## gas-phase reaction SiMe → Si + Me
a collision-limit estimate on r2SCAN-D4//PBE0-D3(BJ) results
remark: not checked against measurements
log10 of an upper bound on the high-pressure rate constant in s⁻¹ (200 °C): -14.8
log10 of an upper bound on the high-pressure rate constant in s⁻¹ (300 °C): -9.4
log10 of an upper bound on the high-pressure rate constant in s⁻¹ (400 °C): -5.6

## indium zinc oxide (amorphous, 1 In per 3 Zn), O atom (bonded to 4 Zn; 3.55 Å from the defect) at an O vacancy holding one H (charge +1; as H on metal; the missing O was bonded to 1 In and 3 Zn; nearest metals Zn at 1.9 Å, Zn at 2.0 Å, In at 2.3 Å, Zn at 2.4 Å and Zn at 3.1 Å)
r²SCAN results
remark: such values missed their lab check; a learned potential made the glass
quadrupole coupling C_Q of ¹⁷O: 0.95 MHz
field-gradient asymmetry η: 0.50